DFT results

MACE-MPA-0 (machine-learned potential) run on orthorhombic Pb₂SnTiO₆ (space group Amm2) finished: mean atomic volume = 14 Å^3/atom
GGA-PBEsol run on zinc-blende GaSb (space group F-43m) finished: empirical Vickers hardness estimate = 4.730 GPa, longitudinal wave velocity of the polycrystalline aggregate = 4.093 km s⁻¹, transverse sound velocity vt of the polycrystalline aggregate = 2.371 km s⁻¹, θD from the mean sound velocity = 256.4 K [observed: microindentation hardness = 4.48 GPa, longitudinal speed of sound = 4.3 km/s, transverse speed of sound = 2.52 km/s, Debye temperature = 266 K]